monoclinic HfO2(001) hydroxylated to 7.6 bridged OH groups/nm², C atom (bonded to O and 2 C; one of 2 alike) of intact adsorbed acetylacetone (enol), coverage 0.95 per nm²; PBEsol ΔSCF on r²SCAN+rVV10 geometries (remark: its lab check passed, but had no case like this; at best metastable, as a reacted form is lower; less sure, as electrons probably drifted into a level that the hole pulls down); core-level C 1s binding energy (from the vacuum level of the adsorbate-free surface, calibrated to one measured line): 292.38 eV
amorphous SiO2 with 4.1 OH per nm², C atom (in C4H10AlO; bonded to 3 H and C; one of 2 alike) of the adsorbed product of the step O-H* + AlMe2(OiPr) → O-AlMe(OiPr)* + CH4, coverage 0.69 per nm²; HSE06 ΔSCF on r²SCAN+rVV10 geometries (remark: its lab check passed, but had no case like this; one small patch, and a learned potential made the glass; the surface is metastable, as it has a lower form; the product may have lower forms); core-level C 1s binding energy (from the vacuum level of the adsorbate-free surface, calibrated to one measured line): 290.12 eV
chlorinated α-Al2O3 (0001), terminal Cl at 5.1 nm⁻², bridging OH at 5.1 nm⁻², C atom (in C4H12NSi; bonded to 3 H and C; one of 2 alike) of the adsorbed product of the step O-H* + SiH2(NEt2)2 → O-SiH2(NEt2)* + HNEt2, coverage 0.73 per nm²; PBEsol ΔSCF on r²SCAN+rVV10 geometries (remark: its lab check passed, but had no case like this; the product may have lower forms); core-level C 1s binding energy (from the vacuum level of the adsorbate-free surface, calibrated to one measured line): 290.54 eV
(110) surface of molybdenum with a 2×1 superstructure of oxygen in threefold hollows at half-monolayer coverage, C atom (in C13H17HfO; bonded to 3 H and O) of reacted Hf(MeCp)2Me(OMe) (split into C13H17HfO (on Mo and O) and CH3 (on Mo)), coverage 0.55 per nm²; r²SCAN ΔSCF on r²SCAN+rVV10 geometries (remark: its lab check passed, but had no case like this; other products may be lower); core-level C 1s binding energy (from the Fermi level, calibrated to one measured line): 286.18 eV
bare, unpassivated (101) surface of the anatase polymorph of TiO2, C atom (bonded to 3 H and C) of intact adsorbed EtCOOH, coverage 0.86 per nm²; PBEsol ΔSCF on r²SCAN+rVV10 geometries; core-level C 1s binding energy (from the vacuum level of the adsorbate-free surface, calibrated to one measured line): 290.45 eV
β-Si3N4 (0001) surface without adsorbates, C atom (in C4H9Si; bonded to 3 H and Si) of reacted SiMe4 (split into C4H9Si (on Si) and 3 × H (on N)), coverage 0.67 per nm²; r²SCAN ΔSCF on r²SCAN+rVV10 geometries (remark: its lab check passed, but had no case like this; the surface is metastable, as it has a lower form; other products may be lower); core-level C 1s binding energy (from the vacuum level of the adsorbate-free surface, calibrated to one measured line): 289.82 eV